Y4Sc3Rh2 (C2/m, monoclinic) by DFT-r2SCAN => electrons per atom (filled shells, Y 4d) 2.1, band centre from the Fermi level (filled shells, Y 4d) -1.40 eV, electrons per atom (filled shells, Sc 3d) 1.7, band centre from the Fermi level (filled shells, Sc 3d) -1.54 eV, electrons per atom (filled shells, Rh 4d) 8.5, band centre from the Fermi level (filled shells, Rh 4d) -2.91 eV
UB4O8 (C2/c, monoclinic) by r2SCAN+U => electrons per atom (filled shells, O 2p) 4.8, band centre from the valence band top (filled shells, O 2p) -4.96 eV
ordered Ba0.375Sr0.125Ca0.5 (Pmn2_1, orthorhombic) by DFT-r2SCAN => electrons per atom (filled shells, Ba 5p) 6.0, band centre from the Fermi level (filled shells, Ba 5p) -14.51 eV
C6H4N2O7U (P2_12_12_1, orthorhombic) by r2SCAN+rVV10 => electrons per atom (filled shells, O 2p) 4.6, band centre from the valence band top (filled shells, O 2p) -2.76 eV, electrons per atom (filled shells, N 2p) 3.5, band centre from the valence band top (filled shells, N 2p) -3.99 eV, electrons per atom (filled shells, H 1s) 0.5, band centre from the valence band top (filled shells, H 1s) -5.96 eV
HfNbAg2Ge4 (P4mm) by DFT-r2SCAN => electrons per atom (filled shells, Hf 5d) 3.3, band centre from the Fermi level (filled shells, Hf 5d) -2.67 eV, electrons per atom (filled shells, Nb 4d) 4.4, band centre from the Fermi level (filled shells, Nb 4d) -2.57 eV, electrons per atom (filled shells, Ag 4d) 9.8, band centre from the Fermi level (filled shells, Ag 4d) -5.36 eV
Tl2Np2O7 (C2/m, monoclinic) by r2SCAN+U => electrons per atom (filled shells, Tl 6s) 1.8, band centre from the valence band top (filled shells, Tl 6s) -2.99 eV, electrons per atom (filled shells, Tl 6p) 0.5, band centre from the valence band top (filled shells, Tl 6p) -3.14 eV, electrons per atom (filled shells, Np 6d) 1.7, band centre from the valence band top (filled shells, Np 6d) -3.61 eV
Pd6Ag2BP (R-3, rhombohedral) by DFT-r2SCAN => electrons per atom (filled shells, P 3p) 3.6, band centre from the Fermi level (filled shells, P 3p) -5.00 eV
LaZn12 (I4/mmm) by DFT-r2SCAN => electrons per atom (filled shells, La 5d) 3.5, band centre from the Fermi level (filled shells, La 5d) -2.20 eV, electrons per atom (filled shells, La 4f) 0.2, band centre from the Fermi level (filled shells, La 4f) -1.86 eV, electrons per atom (filled shells, Zn 3d) 10, band centre from the Fermi level (filled shells, Zn 3d) -7.74 eV
Zr6Zn23 (Fm-3m, cubic) by DFT-r2SCAN => electrons per atom (filled shells, Zr 4d) 3.6, band centre from the Fermi level (filled shells, Zr 4d) -1.76 eV, electrons per atom (filled shells, Zn 3d) 10, band centre from the Fermi level (filled shells, Zn 3d) -7.85 eV
Cs2PbNb6Cl18 (R-3, rhombohedral) by r2SCAN+rVV10 => electrons per atom (filled shells, Cs 5p) 6.0, band centre from the valence band top (filled shells, Cs 5p) -8.32 eV, electrons per atom (filled shells, Pb 6s) 2.0, band centre from the valence band top (filled shells, Pb 6s) -7.38 eV, electrons per atom (filled shells, Pb 6p) 1.2, electrons per atom (filled shells, Nb 4d) 3.8
CrPd15Sb4 (P4/mmm, tetragonal) by DFT-r2SCAN => electrons per atom (filled shells, Cr 3d) 4.8, band centre from the Fermi level (filled shells, Cr 3d) -1.50 eV, electrons per atom (filled shells, Pd 4d) 9.4, band centre from the Fermi level (filled shells, Pd 4d) -3.03 eV, electrons per atom (filled shells, Sb 5s) 1.6, band centre from the Fermi level (filled shells, Sb 5s) -10.10 eV
Zn2NiV3O8 (C2, monoclinic) by r2SCAN+U => electrons per atom (filled shells, O 2p) 5.1, band centre from the valence band top (filled shells, O 2p) -4.52 eV
Ba2NiBi5 (I4mm) by r2SCAN+rVV10 => electrons per atom (filled shells, Ba 5p) 6.0, band centre from the Fermi level (filled shells, Ba 5p) -13.88 eV, electrons per atom (filled shells, Ni 3d) 9.0, band centre from the Fermi level (filled shells, Ni 3d) -1.61 eV, electrons per atom (filled shells, Bi 6s) 1.9, band centre from the Fermi level (filled shells, Bi 6s) -10.75 eV
C10H10CuN2O6P2 (P-1) by r2SCAN+rVV10 => electrons per atom (filled shells, N 2p) 3.6, band centre from the valence band top (filled shells, N 2p) -5.14 eV, electrons per atom (filled shells, H 1s) 0.6, band centre from the valence band top (filled shells, H 1s) -6.43 eV, electrons per atom (filled shells, Cu 3d) 9.2, band centre from the valence band top (filled shells, Cu 3d) -1.88 eV
Rb3Ag2F9 (P-3m1, trigonal) by DFT-r2SCAN => electrons per atom (filled shells, Rb 4p) 6.0, band centre from the valence band top (filled shells, Rb 4p) -7.59 eV, electrons per atom (filled shells, Ag 4d) 8.9, band centre from the valence band top (filled shells, Ag 4d) -3.46 eV, electrons per atom (filled shells, F 2p) 5.6, band centre from the valence band top (filled shells, F 2p) -2.21 eV
TbPdGe (Imm2, orthorhombic) by DFT-r2SCAN => electrons per atom (filled shells, Tb 5d) 2.1, band centre from the Fermi level (filled shells, Tb 5d) -2.65 eV, electrons per atom (filled shells, Pd 4d) 9.2, band centre from the Fermi level (filled shells, Pd 4d) -3.51 eV, electrons per atom (filled shells, Ge 4s) 1.4, band centre from the Fermi level (filled shells, Ge 4s) -8.87 eV
La3SbS6 (Cmc2_1, orthorhombic) by r2SCAN+rVV10 => electrons per atom (filled shells, La 5d) 1.7, electrons per atom (filled shells, La 4f) 0.2, band centre from the valence band top (filled shells, La 4f) -1.56 eV, electrons per atom (filled shells, Sb 5s) 1.9, band centre from the valence band top (filled shells, Sb 5s) -8.21 eV, electrons per atom (filled shells, Sb 5p) 2.3
CaInBr3 (Cmcm, orthorhombic) by r2SCAN+rVV10 => electrons per atom (filled shells, In 5s) 1.9, band centre from the valence band top (filled shells, In 5s) -2.18 eV, electrons per atom (filled shells, In 5p) 0.8, electrons per atom (filled shells, Br 4p) 5.6, band centre from the valence band top (filled shells, Br 4p) -2.27 eV
Eu4LuSn3S12 (Pmc21) by DFT-r2SCAN => electrons per atom (filled shells, Sn 5s) 1.2, band centre from the Fermi level (filled shells, Sn 5s) -8.81 eV, electrons per atom (filled shells, Sn 5p) 1.9, electrons per atom (filled shells, S 3p) 4.6, band centre from the Fermi level (filled shells, S 3p) -3.19 eV
BaIn2Bi (Cmcm, orthorhombic) by r2SCAN+rVV10 => electrons per atom (filled shells, Ba 5p) 6.0, band centre from the Fermi level (filled shells, Ba 5p) -14.28 eV, electrons per atom (filled shells, In 5s) 1.2, band centre from the Fermi level (filled shells, In 5s) -5.50 eV, electrons per atom (filled shells, In 5p) 2.2, band centre from the Fermi level (filled shells, In 5p) -2.89 eV
Hf2CoIn (C2/m, monoclinic) by DFT-r2SCAN => electrons per atom (filled shells, In 5p) 2.3, band centre from the Fermi level (filled shells, In 5p) -2.80 eV
LaEuIr2B2N2 (P4mm) by DFT-r2SCAN => electrons per atom (filled shells, Eu 4f) 6.6, band centre from the Fermi level (filled shells, Eu 4f) -0.41 eV, electrons per atom (filled shells, Ir 5d) 7.9, band centre from the Fermi level (filled shells, Ir 5d) -3.13 eV, electrons per atom (filled shells, B 2p) 2.1, band centre from the Fermi level (filled shells, B 2p) -4.89 eV
Ba6SbAs2I3 (C2/m, monoclinic) by r2SCAN+rVV10 => electrons per atom (filled shells, As 4s) 1.8, band centre from the valence band top (filled shells, As 4s) -8.37 eV, electrons per atom (filled shells, As 4p) 5.0, band centre from the valence band top (filled shells, As 4p) -0.43 eV, electrons per atom (filled shells, I 5p) 5.7, band centre from the valence band top (filled shells, I 5p) -3.61 eV
KCuCm2Se4 (Cmcm, orthorhombic) by r2SCAN+rVV10 => electrons per atom (filled shells, K 3p) 6.0, band centre from the valence band top (filled shells, K 3p) -13.69 eV, electrons per atom (filled shells, Cu 3d) 9.7, band centre from the valence band top (filled shells, Cu 3d) -1.77 eV, electrons per atom (filled shells, Cm 6d) 2.0, electrons per atom (filled shells, Cm 5f) 7.2
La2YS3 (I4/mmm, tetragonal) by DFT-r2SCAN => electrons per atom (filled shells, La 5d) 2.2, electrons per atom (filled shells, La 4f) 0.2, band centre from the Fermi level (filled shells, La 4f) -2.46 eV, electrons per atom (filled shells, Y 4d) 2.0, electrons per atom (filled shells, S 3p) 4.5, band centre from the Fermi level (filled shells, S 3p) -4.93 eV
RhInSn (I4/mmm, tetragonal) by DFT-r2SCAN => electrons per atom (filled shells, Rh 4d) 8.5, band centre from the Fermi level (filled shells, Rh 4d) -2.57 eV, electrons per atom (filled shells, In 5s) 1.1, band centre from the Fermi level (filled shells, In 5s) -6.16 eV, electrons per atom (filled shells, In 5p) 2.0, band centre from the Fermi level (filled shells, In 5p) -3.57 eV
NaTl2VCl6 (C2/m, monoclinic) by r2SCAN+U+rVV10 => electrons per atom (filled shells, Tl 6s) 2.0, band centre from the valence band top (filled shells, Tl 6s) -3.43 eV, electrons per atom (filled shells, Tl 6p) 0.7, electrons per atom (filled shells, V 3d) 3.4, band centre from the valence band top (filled shells, V 3d) -1.84 eV, electrons per atom (filled shells, Cl 3p) 5.5
hexagonal Na3Bi (P63/mmc) by r2SCAN+rVV10 => electrons per atom (filled shells, Bi 6s) 1.8, band centre from the valence band top (filled shells, Bi 6s) -9.61 eV, electrons per atom (filled shells, Bi 6p) 4.7, band centre from the valence band top (filled shells, Bi 6p) -0.98 eV
CrRh4CuIn2 (P4/mmm, tetragonal) by DFT-r2SCAN => electrons per atom (filled shells, Cr 3d) 4.8, band centre from the Fermi level (filled shells, Cr 3d) -2.08 eV, electrons per atom (filled shells, Rh 4d) 8.4, band centre from the Fermi level (filled shells, Rh 4d) -2.33 eV, electrons per atom (filled shells, Cu 3d) 9.7, band centre from the Fermi level (filled shells, Cu 3d) -2.16 eV
KLYF (P2_1/c, monoclinic) by DFT-r2SCAN => electrons per atom (filled shells, K 3p) 6.0, band centre from the valence band top (filled shells, K 3p) -9.12 eV, electrons per atom (filled shells, Y 4d) 1.0, band centre from the valence band top (filled shells, Y 4d) -1.89 eV, electrons per atom (filled shells, F 2p) 5.7, band centre from the valence band top (filled shells, F 2p) -1.08 eV
CsNbS3 (P2_1/m, monoclinic) by r2SCAN+rVV10 => electrons per atom (filled shells, Cs 5p) 6.0, band centre from the valence band top (filled shells, Cs 5p) -7.47 eV, electrons per atom (filled shells, Nb 4d) 3.8, electrons per atom (filled shells, S 3p) 4.6, band centre from the valence band top (filled shells, S 3p) -2.00 eV
mercuric iodate (P2_1, monoclinic) by r2SCAN+rVV10 => electrons per atom (filled shells, Hg 5d) 9.9, band centre from the valence band top (filled shells, Hg 5d) -4.53 eV, electrons per atom (filled shells, I 5p) 2.2, band centre from the valence band top (filled shells, I 5p) -5.14 eV, electrons per atom (filled shells, O 2p) 5.0, band centre from the valence band top (filled shells, O 2p) -2.52 eV